Simulation summary

tetragonal bismuth oxyiodide [P4/nmm] by r²SCANh → unit-cell parameter a 3.993 Å, cell parameter along the c axis 9.604 Å [experimental value: a = 4.018, c = 9.168 Å (tetragonal)]